Simulation summary

When the bond scission of adsorbed BH2Cl that gives BHCl* and H* on ruthenium (0001) is calculated with rev-vdW-DF2, the breaking B-H bond distance at the TS is 2.09 Å, the rigid-slab imaginary frequency at the first-order saddle point, given as a positive number is 293 cm-1, the net adsorbate charge at the transition state from Bader analysis is -0.30 e and the ZPE difference between transition state and initial state is -0.09 eV.